[optB88-vdW] Sn₈PtCu (C222, no. 21) (remark: doubtful: it includes the strain energy of another functional's geometry): ΔH_mix relative to PtSn₄ (Ccce) and CuSn₄ (Ccce) = 3.883 meV atom⁻¹